{"formula": "InGaZnO4 quenched into the amorphous state at 3 K ps⁻¹", "case": "Ga atom (bonded to 4 O at 1.82 to 1.88 Å) (the lower in coupling of 2 such), quenched, defect-free, sample ID 8", "xc": "r2SCAN with semicore states", "remark": "such values missed their lab check; a learned potential made the glass", "⁷¹Ga NMR quadrupolar coupling parameter C_Q [MHz]": -17.0}